With r²SCAN, we obtain for GdYV2O8 (I-4m2) an effective mass of electrons in the (001) plane of 1.3 m_e and a c-axis electron effective mass of 0.99 m_e.
Calculations on Cu15Ta3Nb2S20 (P-42m) with r²SCAN yield an effective mass of electrons in the (001) plane of 1.2 m_e.
Calculations on hexagonal K2Zn2AsP (P-6m2) with r2SCAN+rVV10 yield an effective mass of electrons in the (001) plane of 0.11 m_e and a c-axis electron effective mass of 0.30 m_e.
Calculations on trigonal CsSmMo2O8 (P-3m1) with r²SCAN yield an effective mass of electrons in the (001) plane of 1.1 m_e and a c-axis electron effective mass of 4.9 m_e.